Calculated properties

monoclinic HfO₂ [No. 14], W-H pair (W_Hf–Hᵢ), total spin moment of 2 μB in the -1 charge state and 1 μB in the -2 charge state, with a metastable structure in the -1 charge state / r2SCAN (remark: the host also self-traps holes; from an extrapolated curve; such barriers missed their lab check, and real ones can be far lower) / hole capture barrier from Marcus theory (initial charge state -2): 1.52 eV